Computed values

We ran DFT-r2SCAN on rhombohedral TiV3O6 (titanium vanadium oxide) (R3, no. 146) and found that its net magnetic moment μ is 0.70 μ_B/atom. When PtPdS4 (C2/m) is calculated with rVV10, the computed band gap is 0.00 eV. We ran DFT-PBEsol on iron on the aluminum site (Fe(Al)) in cubic Ca4Al6O13 (calcium aluminum oxide) (I-43m, no. 217) (1 in every 12 substituted) and found that its net μ_spin per cell is 5 Bohr magnetons and its maximum atom-resolved spin moment is 3.683 Bohr magnetons. We ran DFT-HSE06 on tantalum on the titanium site (Ta(Ti)) (next to 2 Al and 10 Ti) in tetragonal intermetallic Ti8Al (I4/mmm, no. 139) (1 in every 24 substituted) and found that its energy of substitution is 0.07 eV. We ran DFT (LDA) on neutral antisite indium on the gold sublattice (In(Au)) (site 2 of 2) in monoclinic Au4InSb (gold indium antimonide) (P2/c, no. 13) (24-atom cell, μi = μi(pure element)) (remark: doubtful: it includes the strain energy of another functional's geometry) and found that its E_f is -0.36 eV. When a nanosheet of monoclinic MoReS4 (molybdenum rhenium sulfide) (Cm, no. 8) (1L) is calculated with HSE06+BSE, the binding energy of the lowest zero-momentum exciton is 0.647 eV and the lowest dipole-allowed exciton energy is 0.833 eV. When the tetragonal intermetallic Zr4TiZn (101) surface (P4/mmm, no. 123) (d_slab = 9.0 Å) is calculated with DFT-PBEsol, the density of states N(E) averaged over approximately EF ± 0.2 eV is 1.355 states/eV per atom. We ran DFT-r2SCAN on a (100)-oriented surface of tetragonal Sr2AlBiO6 (strontium aluminum bismuth oxide) (I4/m, no. 87) (d_slab = 11.1 Å) and found that its surface energy per unit area is 1.28 J/m². We ran PBEsol+DMFT on the tetragonal intermetallic FeIr2Rh (100) surface (I4/mmm, no. 139) (d_slab = 7.6 Å) and found that its maximum long-time d-shell magnetic moment in the paramagnetic phase is 2.708 Bohr magnetons and its largest instantaneous d-shell magnetic moment is 2.899 Bohr magnetons. We ran DFT-PBEsol on neutral antisite iridium on the nickel sublattice (Ir(Ni)) in tetragonal intermetallic W2Ir9Ni (P4/mmm, no. 123) (48-atom cell, μi = μi(pure element)) and found that its E_f is 0.17 eV. When the hexagonal Mo4GaGeC2 (11-20) surface (P-6m2, no. 187) (d_slab = 6.2 Å) is calculated with DFT-PBEsol, the workfunction is 4.17 eV. We ran DFT-PBEsol on a (100)-oriented surface of monoclinic KFeAgF6 (potassium iron silver fluoride) (C2, no. 5) (d_slab = 8.8 Å) and found that its surface energy per unit area is 0.30 J/m². We ran optB88-vdW on neutral antisite tantalum on the molybdenum sublattice (Ta(Mo)) (site 2 of 2) in monoclinic TaWMo2N4 (tantalum tungsten molybdenum nitride) (C2, no. 5) (24 atoms per supercell) and found that its density of states N(E) averaged over approximately EF ± 0.4 eV is 0.488 states/eV per atom. We ran DFT-PBEsol on neutral antisite silver on the vanadium sublattice (Ag(V)) in tetragonal intermetallic VAgAl2 (P4/mmm, no. 123) (32-atom cell, μi = μi(pure element)) and found that its E_f is 0.70 eV. When rhombohedral Co3NiO8 (cobalt nickel oxide) (R-3m, no. 166) is calculated with DFT-r2SCAN (remark: doubtful: it includes the strain energy of another functional's geometry), the ΔHf is -0.97 eV atom⁻¹. When Ga substituting for Ge in LaCu3Ge2 (P63/mmc) (1 in 12) is calculated with DFT-r2SCAN, the length of lattice vector a is 4.116 Å, the c is 14.12 Å, the average bond length at the dopant site (10 nearest neighbors) is 2.765 Å and the volume change per atom is 0.063 %.